Simulation summary

Cd-substituted wurtzite ZnO (8.33% cation-site substitution), stress-free, one quasi-random Zn44Cd4O48 cell, single domain
functional: HSE06
remark: not checked against measurements
piezoelectric constant e<sub>33</sub>: 1.19 C/m²
piezoelectric constant e<sub>31</sub>: -0.57 C/m²
piezoelectric constant e<sub>15</sub>: -0.44 C/m²
substrate-clamped piezoelectric coefficient (e<sub>31</sub>,f): -1.17 C/m²

calcium- and silicon-codoped wurtzite Al<sub>0.75</sub>Sc<sub>0.25</sub>N, with 2.08% and 2.08% of cation sites occupied, respectively, stress-free, one quasi-random Al34Sc12SiCaN48 cell, single domain
functional: HSE06
remark: not checked against measurements
piezoelectric constant e<sub>33</sub>: 2.16 C/m²
piezoelectric constant e<sub>31</sub>: -0.68 C/m²
piezoelectric constant e<sub>15</sub>: -0.30 C/m²
substrate-clamped piezoelectric coefficient (e<sub>31</sub>,f): -1.78 C/m²

Pca2₁ ZrO<sub>2</sub> with 12.5% Sb on cation sites, compensated by vacancies on 3.12% of O sites, stress-free, one quasi-random Zr28Sb4O62 cell, single domain, axis 1 the long one and 3 along the polarization as counted from fluorite
functional: r2SCAN
remark: not checked against measurements; functionals disagree widely
piezoelectric constant e<sub>33</sub>: -6.41 C/m²

wurtzite Al0.75Sc0.25N with Ca on 8.33% of the cation sites and Zr on 8.33% of the cation sites, stress-free, one quasi-random Al28Sc12Zr4Ca4N48 cell, single domain
functional: PBEsol
remark: not checked against measurements
piezoelectric constant e<sub>33</sub>: 2.88 C/m²
piezoelectric constant e<sub>31</sub>: -0.78 C/m²
piezoelectric constant e<sub>15</sub>: -0.27 C/m²
substrate-clamped piezoelectric coefficient (e<sub>31</sub>,f): -3.03 C/m²

Pca2₁ HfO<sub>2</sub> with 6.25% Ni on cation sites, compensated by vacancies on 3.12% of O sites, stress-free, one quasi-random Hf30Ni2O62 cell, single domain, axis 1 the long one and 3 along the polarization as counted from fluorite
functional: LDA
remark: not checked against measurements; the gap is narrow, which makes responses unsure
piezoelectric constant e<sub>33</sub>: -0.97 C/m²
piezoelectric constant e<sub>31</sub>: -0.70 C/m²
piezoelectric constant e<sub>32</sub>: -1.05 C/m²
piezoelectric constant e<sub>15</sub>: 0.00 C/m²
piezoelectric constant e<sub>24</sub>: 0.67 C/m²

wurtzite GaN with Gd on 4.17% of the cation sites, stress-free, one quasi-random Ga46Gd2N48 cell, single domain
functional: LDA
remark: not checked against measurements
piezoelectric constant e<sub>33</sub>: 0.90 C/m²
piezoelectric constant e<sub>31</sub>: -0.48 C/m²
piezoelectric constant e<sub>15</sub>: -0.34 C/m²
substrate-clamped piezoelectric coefficient (e<sub>31</sub>,f): -0.74 C/m²

polar orthorhombic (Pca21) Hf0.25Zr0.75O2 with Ce on 6.25% of the cation sites, stress-free, one quasi-random Zr23Hf7Ce2O64 cell, single domain, axis 1 the long one and 3 along the polarization as counted from fluorite
functional: LDA
remark: not checked against measurements
piezoelectric constant e<sub>33</sub>: -1.82 C/m²
piezoelectric constant e<sub>31</sub>: -1.15 C/m²
piezoelectric constant e<sub>32</sub>: -1.64 C/m²
piezoelectric constant e<sub>15</sub>: -0.13 C/m²
piezoelectric constant e<sub>24</sub>: 0.76 C/m²

wurtzite GaN with Sc on 50% of the cation sites, (0001) film at +3% biaxial strain, one quasi-random Ga24Sc24N48 cell, single domain
functional: PBEsol
remark: not checked against measurements
piezoelectric constant e<sub>33</sub>: 4.44 C/m²
piezoelectric constant e<sub>31</sub>: -0.67 C/m²
piezoelectric constant e<sub>15</sub>: -0.07 C/m²
substrate-clamped piezoelectric coefficient (e<sub>31</sub>,f): -5.29 C/m²

polar orthorhombic (Pca21) ZrO2 with La on 6.25% of the cation sites and Nb on 6.25% of the cation sites, stress-free, one quasi-random Zr28La2Nb2O64 cell, single domain, axis 1 the long one and 3 along the polarization as counted from fluorite
functional: LDA
remark: not checked against measurements
piezoelectric constant e<sub>33</sub>: -2.06 C/m²
piezoelectric constant e<sub>31</sub>: -1.43 C/m²
piezoelectric constant e<sub>32</sub>: -1.70 C/m²
piezoelectric constant e<sub>15</sub>: -0.19 C/m²
piezoelectric constant e<sub>24</sub>: 0.85 C/m²

wurtzite AlN with Mg on 16.7% of the cation sites and Si on 16.7% of the cation sites, (0001) film at -1% biaxial strain, one quasi-random Al32Mg8Si8N48 cell, single domain
functional: r²SCAN+rVV10
remark: not checked against measurements
piezoelectric constant e<sub>33</sub>: 1.26 C/m²
piezoelectric constant e<sub>31</sub>: -0.64 C/m²
piezoelectric constant e<sub>15</sub>: -0.38 C/m²
substrate-clamped piezoelectric coefficient (e<sub>31</sub>,f): -1.00 C/m²

nitrogen-doped polar orthorhombic ZrO<sub>2</sub> (space group Pca2_1), N on 3.12% of anion sites, compensating V_O on 1.56% of O sites, (001) film at +2% biaxial strain, Zr32O61N2 cell, single domain, axis 1 the long one and 3 along the polarization as counted from fluorite
functional: r2SCAN
remark: not checked against measurements
piezoelectric constant e<sub>33</sub>: -1.77 C/m²
piezoelectric constant e<sub>31</sub>: -3.01 C/m²
piezoelectric constant e<sub>32</sub>: -2.00 C/m²
piezoelectric constant e<sub>15</sub>: -0.55 C/m²
piezoelectric constant e<sub>24</sub>: 0.53 C/m²

polar orthorhombic (space group No. 29) ZrO<sub>2</sub> with Ge on 6.25% of cation sites, the dopants arranged to fill adjacent cation planes normal to c in turn, stress-free, Zr30Ge2O64 cell, single domain, axis 1 the long one and 3 along the polarization as counted from fluorite
functional: r²SCAN+rVV10
remark: not checked against measurements
piezoelectric constant e<sub>33</sub>: -1.83 C/m²
piezoelectric constant e<sub>31</sub>: -2.16 C/m²
piezoelectric constant e<sub>32</sub>: -3.14 C/m²
piezoelectric constant e<sub>15</sub>: -0.93 C/m²
piezoelectric constant e<sub>24</sub>: 0.75 C/m²

Pca2₁ Hf<sub>0.5</sub>Zr<sub>0.5</sub>O<sub>2</sub> with 6.25% La on cation sites, compensated by vacancies on 1.56% of O sites, (001) film at -2% biaxial strain, one quasi-random Hf15Zr15La2O63 cell, single domain, axis 1 the long one and 3 along the polarization as counted from fluorite
functional: LDA
remark: not checked against measurements; functionals disagree widely
piezoelectric constant e<sub>33</sub>: -1.23 C/m²

polar orthorhombic (Pca21) Hf0.5Zr0.5O2 with W on 6.25% of the cation sites and compensating vacancies on 3.12% of the cation sites, stress-free, one quasi-random Zr15Hf14W2O64 cell, single domain, axis 1 the long one and 3 along the polarization as counted from fluorite
functional: r2SCAN
remark: not checked against measurements
piezoelectric constant e<sub>33</sub>: -1.84 C/m²
piezoelectric constant e<sub>31</sub>: -3.18 C/m²
piezoelectric constant e<sub>32</sub>: -2.17 C/m²
piezoelectric constant e<sub>15</sub>: -0.46 C/m²
piezoelectric constant e<sub>24</sub>: 0.47 C/m²

polar orthorhombic (Pca21) HfO2 with La on 12.5% of the cation sites and compensating vacancies on 3.12% of the O sites, with the dopants clustered on neighbouring sites, stress-free, Hf28La4O62 cell, single domain, axis 1 the long one and 3 along the polarization as counted from fluorite
functional: r2SCAN
remark: not checked against measurements; the polar phase is strongly distorted; functionals disagree widely
piezoelectric constant e<sub>33</sub>: -0.84 C/m²

polar orthorhombic (Pca21) Hf0.5Zr0.5O2 with Mg on 3.12% of the cation sites and W on 3.12% of the cation sites, stress-free, one quasi-random Hf15Zr15MgWO64 cell, single domain, axis 1 the long one and 3 along the polarization as counted from fluorite
functional: r2SCAN
remark: not checked against measurements
piezoelectric constant e<sub>33</sub>: -1.55 C/m²
piezoelectric constant e<sub>31</sub>: -2.50 C/m²
piezoelectric constant e<sub>32</sub>: -1.79 C/m²
piezoelectric constant e<sub>15</sub>: -0.40 C/m²
piezoelectric constant e<sub>24</sub>: 0.64 C/m²

wurtzite-type AlN containing 4.17 at.% substitutional arsenic on an anion basis, stress-free, Al48N46As2 cell, single domain
functional: HSE06
remark: not checked against measurements
piezoelectric constant e<sub>33</sub>: 1.44 C/m²
piezoelectric constant e<sub>31</sub>: -0.51 C/m²
piezoelectric constant e<sub>15</sub>: -0.30 C/m²
substrate-clamped piezoelectric coefficient (e<sub>31</sub>,f): -0.90 C/m²

Hf<sub>0.5</sub>Zr<sub>0.5</sub>O<sub>2</sub> (polar orthorhombic, No. 29) doped with Al and Ta on 6.25% and 6.25% of the cation sites respectively, (001) film at -2% biaxial strain, one quasi-random Hf14Zr14Al2Ta2O64 cell, single domain, axis 1 the long one and 3 along the polarization as counted from fluorite
functional: r²SCAN+rVV10
remark: not checked against measurements
piezoelectric constant e<sub>33</sub>: -0.87 C/m²
piezoelectric constant e<sub>31</sub>: -1.26 C/m²
piezoelectric constant e<sub>32</sub>: -1.73 C/m²
piezoelectric constant e<sub>15</sub>: -0.18 C/m²
piezoelectric constant e<sub>24</sub>: 0.70 C/m²

polar orthorhombic ZrO<sub>2</sub> (space group Pca2_1) with 6.25% of the cations replaced by Al and 3.12% of the anions replaced by F, stress-free, one quasi-random Zr30Al2O62F2 cell, single domain, axis 1 the long one and 3 along the polarization as counted from fluorite
functional: HSE06
remark: not checked against measurements
piezoelectric constant e<sub>33</sub>: -1.48 C/m²
piezoelectric constant e<sub>31</sub>: -2.43 C/m²
piezoelectric constant e<sub>32</sub>: -1.81 C/m²
piezoelectric constant e<sub>15</sub>: -0.54 C/m²
piezoelectric constant e<sub>24</sub>: 0.69 C/m²

polar orthorhombic (Pca21) ZrO2 with Sn on 6.25% of the cation sites and uncompensated vacancies on 1.56% of the O sites, stress-free, one quasi-random Zr30Sn2O63 cell, single domain, axis 1 the long one and 3 along the polarization as counted from fluorite
functional: r²SCAN+rVV10
remark: not checked against measurements
piezoelectric constant e<sub>33</sub>: -1.67 C/m²
piezoelectric constant e<sub>31</sub>: -2.07 C/m²
piezoelectric constant e<sub>32</sub>: -2.14 C/m²
piezoelectric constant e<sub>15</sub>: -0.34 C/m²
piezoelectric constant e<sub>24</sub>: 0.67 C/m²

Ga-substituted wurtzite Al<sub>0.83</sub>Sc<sub>0.17</sub>N (16.7% cation-site substitution), stress-free, one quasi-random Al32Sc8Ga8N48 cell, single domain
functional: r2SCAN
remark: not checked against measurements
piezoelectric constant e<sub>33</sub>: 1.70 C/m²
piezoelectric constant e<sub>31</sub>: -0.62 C/m²
piezoelectric constant e<sub>15</sub>: -0.28 C/m²
substrate-clamped piezoelectric coefficient (e<sub>31</sub>,f): -1.30 C/m²

polar orthorhombic (Pca21) HfO2, (101) film at -1% biaxial strain, single domain, axis 1 the long one and 3 along the polarization as counted from fluorite
functional: LDA
remark: not checked against measurements
piezoelectric constant e<sub>33</sub>: -1.59 C/m²
piezoelectric constant e<sub>31</sub>: -1.19 C/m²
piezoelectric constant e<sub>32</sub>: -1.48 C/m²
piezoelectric constant e<sub>15</sub>: -0.15 C/m²
piezoelectric constant e<sub>24</sub>: 0.70 C/m²

strontium- and zirconium-codoped wurtzite AlN, with 8.33% and 8.33% of cation sites occupied, respectively, stress-free, one quasi-random Al40Sr4Zr4N48 cell, single domain
functional: r2SCAN
remark: not checked against measurements
piezoelectric constant e<sub>33</sub>: 1.42 C/m²
piezoelectric constant e<sub>31</sub>: -0.56 C/m²
piezoelectric constant e<sub>15</sub>: -0.38 C/m²
substrate-clamped piezoelectric coefficient (e<sub>31</sub>,f): -1.09 C/m²

wurtzite AlN with Ca on 8.33% of the cation sites and Zr on 8.33% of the cation sites, stress-free, one quasi-random Al40Ca4Zr4N48 cell, single domain
functional: r2SCAN
remark: not checked against measurements
piezoelectric constant e<sub>33</sub>: 1.68 C/m²
piezoelectric constant e<sub>31</sub>: -0.63 C/m²
piezoelectric constant e<sub>15</sub>: -0.35 C/m²
substrate-clamped piezoelectric coefficient (e<sub>31</sub>,f): -1.29 C/m²

wurtzite Zn0.67Mg0.33O with Ce on 4.17% of the cation sites and compensating vacancies on 4.17% of the cation sites, stress-free, one quasi-random Zn28Mg16Ce2O48 cell, single domain
functional: r2SCAN
remark: not checked against measurements
piezoelectric constant e<sub>33</sub>: 1.42 C/m²
piezoelectric constant e<sub>31</sub>: -0.42 C/m²
piezoelectric constant e<sub>15</sub>: -0.37 C/m²
substrate-clamped piezoelectric coefficient (e<sub>31</sub>,f): -1.31 C/m²

Sc-substituted wurtzite AlN (25% cation-site substitution), (0001) film at -3% biaxial strain, one quasi-random Al36Sc12N48 cell, single domain
functional: r²SCAN+rVV10
remark: not checked against measurements
piezoelectric constant e<sub>33</sub>: 1.38 C/m²
piezoelectric constant e<sub>31</sub>: -0.80 C/m²
piezoelectric constant e<sub>15</sub>: -0.50 C/m²
substrate-clamped piezoelectric coefficient (e<sub>31</sub>,f): -1.37 C/m²

wurtzite AlN with Zn on 25% of the cation sites and Zr on 25% of the cation sites, stress-free, one quasi-random Al24Zn12Zr12N48 cell, single domain
functional: LDA
remark: not checked against measurements
piezoelectric constant e<sub>33</sub>: 2.92 C/m²
piezoelectric constant e<sub>31</sub>: -0.66 C/m²
piezoelectric constant e<sub>15</sub>: -0.33 C/m²
substrate-clamped piezoelectric coefficient (e<sub>31</sub>,f): -2.53 C/m²

HfO<sub>2</sub> (polar orthorhombic, No. 29) doped with Y and Ta on 6.25% and 6.25% of the cation sites respectively, (001) film at -2% biaxial strain, one quasi-random Hf28Y2Ta2O64 cell, single domain, axis 1 the long one and 3 along the polarization as counted from fluorite
functional: r2SCAN
remark: not checked against measurements
piezoelectric constant e<sub>33</sub>: -0.67 C/m²
piezoelectric constant e<sub>31</sub>: -1.05 C/m²
piezoelectric constant e<sub>32</sub>: -1.43 C/m²
piezoelectric constant e<sub>15</sub>: -0.05 C/m²
piezoelectric constant e<sub>24</sub>: 0.82 C/m²

polar orthorhombic (Pca21) Hf<sub>0.5</sub>Zr<sub>0.5</sub>O<sub>2</sub>, stress-free, one quasi-random Hf16Zr16O64 cell, single domain, axis 1 the long one and 3 along the polarization as counted from fluorite
functional: r²SCAN+rVV10
remark: not checked against measurements
piezoelectric constant e<sub>33</sub>: -1.52 C/m²
piezoelectric constant e<sub>31</sub>: -1.60 C/m²
piezoelectric constant e<sub>32</sub>: -1.65 C/m²
piezoelectric constant e<sub>15</sub>: -0.24 C/m²
piezoelectric constant e<sub>24</sub>: 0.68 C/m²

charge-compensated La/Sc co-doped polar orthorhombic Hf<sub>0.5</sub>Zr<sub>0.5</sub>O<sub>2</sub> (Pca2_1) with La on 6.25% and Sc on 6.25% of cation sites and vacancies on 3.12% of O sites, stress-free, one quasi-random Hf14Zr14La2Sc2O62 cell, single domain, axis 1 the long one and 3 along the polarization as counted from fluorite
functional: PBEsol
remark: not checked against measurements; the polar phase is strongly distorted
piezoelectric constant e<sub>33</sub>: -0.48 C/m²
piezoelectric constant e<sub>31</sub>: 0.30 C/m²
piezoelectric constant e<sub>32</sub>: -0.77 C/m²
piezoelectric constant e<sub>15</sub>: 0.26 C/m²
piezoelectric constant e<sub>24</sub>: 0.84 C/m²

polar orthorhombic (Pca21) Hf0.5Zr0.5O2 with Lu on 6.25% of the cation sites and compensating vacancies on 1.56% of the O sites, (111) film at -2% biaxial strain, one quasi-random Hf15Zr15Lu2O63 cell, single domain, axis 1 the long one and 3 along the polarization as counted from fluorite
functional: r2SCAN
remark: not checked against measurements
piezoelectric constant e<sub>33</sub>: -1.46 C/m²
piezoelectric constant e<sub>31</sub>: -0.97 C/m²
piezoelectric constant e<sub>32</sub>: -1.55 C/m²
piezoelectric constant e<sub>15</sub>: -0.11 C/m²
piezoelectric constant e<sub>24</sub>: 0.73 C/m²

Pca2₁ Hf<sub>0.5</sub>Zr<sub>0.5</sub>O<sub>2</sub> with 6.25% Ga on cation sites, compensated by vacancies on 1.56% of O sites, (111) film at +1% biaxial strain, one quasi-random Hf15Zr15Ga2O63 cell, single domain, axis 1 the long one and 3 along the polarization as counted from fluorite
functional: LDA
remark: not checked against measurements
piezoelectric constant e<sub>33</sub>: -1.24 C/m²
piezoelectric constant e<sub>31</sub>: -1.19 C/m²
piezoelectric constant e<sub>32</sub>: -1.46 C/m²
piezoelectric constant e<sub>15</sub>: -0.18 C/m²
piezoelectric constant e<sub>24</sub>: 0.92 C/m²